LAK on r2SCAN geometries gives an O atom (bonded to 1 In and 2 Ga at 1.88 to 2.17 Å) in amorphous InGaZnO4 (cooled at 270 K/ps) (defect-free, quenched sample 5) (remark: such values missed their lab check; a learned potential made the glass) a quadrupole coupling C_Q of ¹⁷O of 4.50 MHz.